According to r²SCAN+rVV10, Ba4Co2AuZn [P-6m2] has a magnetic moment per atom of 0.4 μB per atom.
According to r²SCAN, TaCrIr₆ [P4/mmm, #123] has a magnetic moment per atom of 0.2 μB per atom.
At the GGA-PBEsol level, KU₂Se₆ [Immm, #71] (remark: doubtful: the k-mesh, or the interpolation on it, may be too coarse) shows a magnetic moment per atom of 0.4 μB per atom.
At the TASK level, CaFeOTe [P2₁/m, #11] ((001) biaxial strain, ε = +2%) shows a magnetic moment per atom of 0.0 μB per atom.